Calculated properties

We ran optB88-vdW//rev-vdW-DF2 on the reaction MoO2Cl2* + Si* → MoO2Cl* + SiCl* on Mo(110) precovered with 16.9 Si per nm² (1.12 nm² cell) (remark: the same calculation in rev-vdW-DF2 missed its lab check on clean surfaces' barriers; the surface itself rearranges) and found that its Ea of the reverse step, with the products adsorbed apart as the reference is 1.70 eV.